La2Pt3InGa4 (space group C222), Cd substituting for Ga (site 1 of 3), 1 in 12 / PET-OMAD-S (machine-learned potential) (remark: doubtful: it relaxed to a cell whose proportions differ from the given one's by over 8%) / substitution energy 0.92 eV